{"formula": "Ti-doped (202̄1)[12̄10] symmetric tilt GB in hcp Ru", "case": "one solute per 0.72 nm² of boundary area", "xc": "RPBE", "remark": "only its sign in r2SCAN was checked against measurements", "Rice-Wang strengthening energy per solute atom (positive = strengthening, negative = embrittling), solute in its most stable site on either fracture surface [eV]": 0.00}
{"formula": "NiAl", "sg": "Pm-3m", "case": "free-standing 1.07 nm thick (111) film, 13 atomic layers, both faces Al-terminated, with 7.1 H atoms/nm² adsorbed in an ordered layer on the top face, 300 K, current along [1-21]", "xc": "RPBE on rescaled r2SCAN geometries", "remark": "not checked against measurements", "ballistic conductance per unit width [G₀/nm]": 10.6, "ballistic conductance per unit cross-sectional area [×10¹⁵ S/m²]": 0.751, "ballistic G/A as a fraction of the bulk value": 0.740, "conductivity relative to bulk at the same constant relaxation time": 0.529, "ballistic conductance relative to the clean film along the same crystal direction": 1.07}
{"formula": "ZrReSi", "sg": "P6̄2m", "case": "relaxed using the r2SCAN functional", "xc": "r2SCAN", "mean Fermi velocity v_F [×10⁵ m/s]": 3.90}
{"formula": "MgF₂ surface with (110) orientation", "case": "reaction Mg* + 2 F* + PMe3(g) → Mg vacancy + MgF2(PMe3)(g) at a top Mg atom (originally bonded to 5 F), 1.58 nm² surface cell", "xc": "RPBE//r2SCAN+rVV10", "remark": "not checked against measurements", "overall reaction energy, normalised to the number of atoms removed [eV]": 3.53}
{"formula": "initially bare rutile SnO2(110), after adsorbing 4.7 HCl per nm²", "case": "removal of one surface atom as SnCl4(g), 1.29 nm² cell", "xc": "r2SCAN+rVV10", "remark": "not checked against measurements; an upper bound; sensitive to the slab's thickness", "ΔE_removal at the most favorable site found, with any ligands drawn from the surface [eV]": 6.57}
{"formula": "monoclinic HfO₂", "sg": "P2₁/c", "case": "Se_O center, 3-fold Hf-coordinated O site, mean distance 2.08 Å, total magnetic moment 0 μB for q = 0 and 1 μB for q = -1", "xc": "DD-r2SCAN", "remark": "from an extrapolated curve; such values missed their lab check", "reorganisation energy λ for q = -1, starting at the q = 0 equilibrium geometry [eV]": 0.70, "Huang–Rhys factor in charge state -1, starting from the geometry of charge state 0": 19}
{"formula": "amorphous oxide with a metal composition of In:Ga:Zn = 1:3:2", "case": "O atom (neighbours Ga at 1.83 Å (which has 3 O), Ga at 1.83 Å (4 O), In at 2.19 Å (5 O); 3.41 Å from the defect) at an O vacancy holding one H (charge 0; as H on metal; the missing O was bonded to 1 In and 2 Ga; nearest metals Ga at 1.6 Å, Ga at 1.9 Å, In at 2.5 Å, Zn at 3.3 Å and In at 3.5 Å)", "xc": "r2SCAN", "remark": "a learned potential made the glass; it may ionize in a larger cell; this form is never the stable one in HSE06", "s-projected atomic spin population (PAW sphere) [electrons]": 0.005, "p spin population ρ_p inside the atom's PAW sphere [electrons]": 0.049}
{"formula": "(2×2) phase of fcc-site O on Ir(111) at 1/4 ML coverage", "case": "O atom (bonded to Ru, and to Ir of the surface; one of 3 alike) of intact adsorbed RuO4, adsorption density 0.98 nm⁻²", "xc": "r2SCAN on r2SCAN+rVV10 geometries", "remark": "a bond of the surface opens", "Bader effective charge of oxygen in the ground state [e]": -0.75, "QTAIM charge of O in the presence of the core hole, including the hole's charge [e]": -0.58, "Bader electron gain ΔN of the adsorbate in response to core ionization (overestimates the transferred charge)": 0.87, "initial-state O 1s CLS range over like atoms (max − min) [eV]": 0.10}
{"formula": "gas-phase dissociative ionization e⁻ + WO2(OH)(OtBu) → WO(OH)(OtBu)⁺ + O + 2 e⁻", "xc": "PBE0-D3(BJ)//ωB97X-D3(BJ)", "remark": "not checked against measurements", "thermodynamic threshold (T = 0 K) [eV]": 14.12}
{"formula": "GaN(0001) with a 3:4 ratio of adsorbed Cl to top-layer Ga", "case": "surface N atom (bonded to 4 Ga; 2.8 Å below the surface's top heavy atom; one of 12 alike)", "xc": "HSE06 ΔSCF on r2SCAN+rVV10 geometries", "remark": "its lab check passed, but had no case like this; the slab has an unscreened polarization field; the slab's own field lowers the top's lines by roughly 0.2 eV against the substrate's", "N 1s CLS relative to the substrate component [eV]": -0.07}
{"formula": "TiSi2", "sg": "Fddd", "case": "Si on Ti's site, with a the shortest axis and c the longest", "xc": "r2SCAN", "ΔV_rel, 96-site supercell [Å³]": 1.2, "Bader net charge of the silicon atom in the antisite defect [e]": -0.06}
{"formula": "gas-phase dissociative ionization e⁻ + Se(NMe2) → Se⁺ + NMe2 + 2 e⁻", "xc": "r2SCAN-D4//ωB97X-D3(BJ)", "remark": "not checked against measurements", "thermodynamic threshold (T = 0 K) [eV]": 12.24}